Computed values

| formula | space group | system | method | remark | result |
|---|---|---|---|---|---|
| reaction Rh(MeCp)(chd)* → Rh(chd)* + (MeCp)* on Rh(100) | - | chd: 1,3-cyclohexadiene | harmonic transition-state theory on optB88-vdW//rev-vdW-DF2 | the same calculation in rev-vdW-DF2 missed its lab check on barriers; an adsorbed state has a lower form, perhaps behind a barrier; the path may rise further; only an estimate, as no saddle converged | log10 of the forward rate constant in s⁻¹ (200 °C) 10.2; log10 of the forward rate constant in s⁻¹ (300 °C) 10.5; log10 of the forward rate constant in s⁻¹ (400 °C) 10.8 |
| zinc-blende Si0.5Ge0.5 | - | P(Ge)-V(Si), chemically ordered alloy, total spin moment of 0 μ_B in the +1 charge state and 1 μ_B in the 0 charge state | DD-r²SCAN | - | transition level above valence band (+1/0) 0.08 eV; transition level below conduction band (+1/0) 1.02 eV |
| rhombohedral LaAlO3 | #167 | Mo(i) defect | r²SCAN with HSE06 band edges | a lower state may be missing; the guest may have taken a host atom's site; an unsure finite-size correction | zero phonon line (electron capture at charge +4) 2.71 eV; relaxation energy (electron capture at charge +4) 1.42 eV; emission width at 300 K (electron capture at charge +4) 0.69 eV |
| amorphous SiO2 with 4.1 OH/nm² | - | band of the Si-O stretch of OH bonded to Si (mixed with the motion of the slab's own bonds; the lower in wavenumber of 2 such; one mode per cell) at the reacting site before the step O-H* + O-MoOCl3* → (O)2MoOCl2* + HCl (earlier: MoOCl4 binds at O-H and loses Cl as HCl), cell area 1.5 nm² | r²SCAN+rVV10 | not checked against measurements; one small patch, and a learned potential made the glass | infrared intensity (per cell, field normal to the surface) 9.5 km/mol |
| aqueous reaction of H3PO4 plus H3O⁺ with B(OH)2-OSi(OH)3 (a cluster representing borosilicate glass) that breaks the B-O bond | - | microsolvated by 3 additional H2O, c(preassociated etchant) = 1 mol/L, associative path | LC-ωPBE-D3(BJ)/SMD//B3LYP-D4 | this method missed its lab check | Gibbs energy of the reactant complex relative to the separated reactants (25 °C) 22.2 kJ/mol; Gibbs energy of the first transition state relative to the separated reactants (B-O forms, 25 °C) 55.4 kJ/mol; Gibbs energy of the first intermediate relative to the separated reactants (adduct, 25 °C) 36.3 kJ/mol; Gibbs energy of the second intermediate relative to the separated reactants (adduct, 25 °C) 60.9 kJ/mol; Gibbs energy of the product complex relative to the separated reactants (25 °C) 44.0 kJ/mol |
| CH3CH2CH2CH2(ads) → CH3CH2CH2CH(ads) + H(ads) on TiSi(210) (Si termination, b < c < a setting) | - | - | rev-vdW-DF2 | this method missed its lab check; the barrier may be too low, as DFT didn't follow the whole path | activation barrier from the adsorbed reactant 0.69 eV |
| PtAl2 | #225 | vacancy-assisted Si migration, Al sublattice, paired with V_Al, rich limits at the elemental references or the onset of spontaneous vacancy formation, other compounds not considered | RPBE on r²SCAN geometries | the same calculation in r2SCAN missed its lab check; diffusion in real samples may be far faster | activation energy of diffusion with equilibrium vacancies (Pt-rich) 2.02 eV; activation energy of diffusion with equilibrium vacancies (Al-rich) 3.34 eV |
| amorphous oxide of Ga and Zn in the atomic ratio 1:1 | - | H atom (neighbours Zn at 1.69 Å (which has 3 O), Ga at 1.70 Å (3 O); nearest O at 2.59 and 2.82 Å) at an O vacancy holding one H (charge 0; as H on metal; the missing O was bonded to 2 Ga and 2 Zn; nearest metals Zn at 1.8 Å, Ga at 2.1 Å, Zn at 2.6 Å, Ga at 2.8 Å and Zn at 3.1 Å) | r2SCAN | not checked against measurements; a learned potential made the glass; it may ionize in a larger cell; this form is never the stable one in HSE06 | isotropic ¹H hyperfine coupling 10.6 MHz; principal ¹H hyperfine value (smallest in size) 10.0 MHz; principal ¹H hyperfine value (middle in size) 10.1 MHz; principal ¹H hyperfine value (largest in size) 11.6 MHz |
| Mo-site Re next to a Te-site O in an unsupported 2H-MoTe2 monolayer | - | - | HSE06 | the spin is unsure; may be a broken-symmetry spin state; such sites, shapes and spins missed their lab check | net spin moment (charge -1) 0.0 μB |
| m-ZrO2 | - | Sc(Zr)-Ta(Zr), charge +1, spin 1/2, about C1 symmetry, nucleus: Sc with 7 O at 2.06 to 2.27 Å, part of the defect, 2.14 Å from the atom with the most spin | r²SCAN on HSE06 geometries | transition-metal guests' couplings missed their lab check | isotropic ⁴⁵Sc hyperfine coupling a -15.7 MHz; axial ⁴⁵Sc hyperfine coupling b (A∥ = a + 2b) 0.37 MHz |
| amorphous oxide of In and Ga in the atomic ratio 1:1 | - | O atom (bonded to 2 In and 1 Ga; 3.70 Å from the defect) at interstitial H (charge -1; as a hydroxyl; nearest metals Ga at 2.6 Å, In at 2.6 Å, In at 2.6 Å, Ga at 3.1 Å and In at 3.2 Å) | HSE06 on r²SCAN geometries | such values missed their lab check; a learned potential made the glass; it may ionize in a larger cell; metals trap two of the electrons, and in HSE06 such forms are almost never as stable as charge +1; includes a lasting rearrangement of the glass | quadrupole coupling C_Q of ¹⁷O 4.64 MHz |
| OsSi | #221 | freestanding 0.73 nm thick membrane with (100) surface orientation, made, 5-layer slab, Si-terminated on both sides | PBEsol on rescaled r²SCAN geometries | a lower magnetic state may have been missed; functionals differ widely on its moments | largest atomic magnetic moment 0.00 μB |
| IrAl | #221 | vacancy-assisted Rh migration, occupying the Ir lattice site, associated with a missing Ir atom | optB86b-vdW on r²SCAN geometries | the same calculation in r2SCAN missed its lab check; an upper bound | activation energy of diffusion at a fixed vacancy concentration 4.56 eV |
| polar orthorhombic (Pca21) Hf0.5Zr0.5O2 with N on 3.12% of the anion sites and F on 3.12% of the anion sites | - | stress-free, one quasi-random Hf16Zr16O60N2F2 cell, uniform polarization reversal through the tetragonal structure | PBEsol | not checked against measurements | switching barrier 62.2 meV per formula unit; energy of the reversed state relative to the start, with the dopants left in place 1.0 meV per formula unit; spontaneous polarization (half the charge switched along c) 51.4 μC/cm² |
| ZrSi2 | Cmcm | He trapped at a vacancy of Si, the lowest of the inequivalent Si sites, He next to 4 Zr and 6 Si | PBEsol on rescaled r²SCAN geometries | not checked against measurements | binding energy of interstitial He to the vacancy (positive if they attract, without zero-point energy) 1.73 eV; binding energy of interstitial He to the vacancy (positive if they attract, with zero-point energy from r2SCAN) 1.79 eV |
| TiSi2 | P6222 | (01-12) surface, C40 structure, 15.3 Å slab, relaxed in the 1×1 cell, cut between atomic planes 0.44 Å apart, with 1 Si per cell outermost on one side and 2 Si per cell on the other, on the side cut with 1 Si per cell outermost, for the Ti atom 1.08 Å below the outermost atom | r2SCAN | r2SCAN probably overstates the clean faces' magnetism | outward displacement from the bulk site -0.08 Å; lateral displacement from the bulk site 0.12 Å; Bader charge 1.21 e; shortest Ti-Si distance 2.538 Å |